Simulation summary

## FeMnNiPt in Pmm2, no. 25, (001) plane strained biaxially by -1.5%, remaining dimensions unchanged
GGA-PBE results
net spin moment: 0.00 Bohr magnetons per atom

## AgCoPtRu in Pmmm, no. 47
r2SCAN meta-GGA results
net spin moment: 1.16 Bohr magnetons per atom